DFT results

Calculations on rhombohedral lead tin telluride (PbSnTe$_{2}$) in R$\bar{3}$m with HSE06 with spin-orbit coupling yield a calculated E$_{g}$ of 0.12 eV.
With r2SCAN, we obtain for cubic Li-Pd-Be compound LiPdBe$_{4}$ in F$\bar{4}$3m a ρ of 4.32 g/cm³, a formation energy with respect to competing phases of 5 meV/atom, a cohesion energy of 3.76 eV per atom and a total density of states (TDOS) at E$_{F}$ of 0.31 per eV per atom.